Computed values

r²SCAN+rVV10, for the best-conducting or the mean polarisation gives Ta5As4 (I4/m) (remark: above a zero of ε1 at 0.56 eV that is too damped to count) an Epl of the lowest plasmon mode (best-conducting or average polarization) of 21.30 eV.